DFT results

| Compound | System | Method | Remark | Result |
|---|---|---|---|---|
| clean Mo(110) | band of the Mo-F stretch of F bonded to Mo and W (mixed with the W-F stretch of F bonded to Mo and W; 2 modes per cell) at the reacting site after the step WF4* → WF3* + F* (earlier: WF6 dissociates at its bond to F, then the fragment gives F to the face), cell area 1.1 nm² | PBEsol | the product may have lower forms | average interatomic distance in the bonds that stretch 2.150 angstrom |
| α-cristobalite SiO2(101) with a single-silanol density of 4.9 nm⁻² | band of the Si-O stretch of OH bonded to Si and Zn (one mode per cell) at the reacting site before the step Zn-O-H* + HfCl4 → Zn-O-HfCl3* + HCl (earlier: ZnMe2 binds at O-H and loses Me as CH4, then H2O replaces the grafted group's Me with OH, releasing CH4), cell area 1.6 nm² | r²SCAN+rVV10 | - | average interatomic distance in the bonds that stretch 1.658 angstrom; longitudinal interatomic force constant (Cartesian IFC) of the bond 21.8 eV/Å² |
| adsorbate-free InAs(110) | band of the In-O stretch of O bonded to In and Mo (mixed with the skeletal bend at Mo bonded to As, Cl and two O; skeletal bend at In bonded to three As and O; one mode per cell) at the reacting site after the step MoO2Cl2 → MoO2Cl* + Cl*, cell area 1.6 nm² | rev-vdW-DF2 | the product may have lower forms | average interatomic distance in the bonds that stretch 2.472 angstrom |
| otherwise H-covered Si(110) | band of the antisymmetric Ge-H stretch of GeH3 bonded to Ge (one mode per cell) at the reacting site after the step Ge2H6(g) → GeH3* + GeH3* (at two bonded surface atoms (bare Si and bare Ge)), 1.3 nm² cell | r²SCAN+rVV10 | the product may have lower forms | average interatomic distance in the bonds that stretch 1.532 angstrom; longitudinal interatomic force constant (Cartesian IFC) of the bond 15.5 eV/Å² |
| clean β-Si3N4(0001) surface | band of the C-H stretch of CH3 bonded to two Si (the 3rd highest in wavenumber of 3 such; one mode per cell) at the reacting site after the step SiMe3(NMe2) → SiMe3* + NMe2*, cell area 1.5 nm² | PBEsol | the product may have lower forms | average interatomic distance in the bonds that stretch 1.171 angstrom |
| AlN(10-10), with one NH2 on each top Al and one H on each top N | band of the antisymmetric N-C stretch of CH3 bonded to N (the higher in wavenumber of 2 such; 2 modes per cell) at the reacting site after the step N-H* + Hf(NMe2)4 → N-Hf(NMe2)3* + HNMe2, 0.9 nm² cell | PBEsol | the product may have lower forms | average interatomic distance in the bonds that stretch 1.443 angstrom |
| 2×1 reconstruction of clean Si0.5Ge0.5(001) | band of the Si-H stretch of SiH2 bonded to C and Si (2 modes per cell) at the reacting site after the step SiH3CH3(g) → SiH2CH3* + H* (at the two atoms of one dimer (bare Si and bare Si)), cell area 2.5 nm² | PBEsol | the product may have lower forms | average interatomic distance in the bonds that stretch 1.503 angstrom |
| clean Cu(111) | band of the antisymmetric Ru-O stretch of O bonded to three Cu and Ru (mixed with the symmetric Cu-O stretch of O bonded to three Cu; antisymmetric Cu-O stretch of O bonded to three Cu and Ru; one mode per cell) at the reacting site after the step RuO4 → RuO3* + O*, cell area 0.9 nm² | rev-vdW-DF2 | the product may have lower forms | average interatomic distance in the bonds that stretch 1.889 angstrom |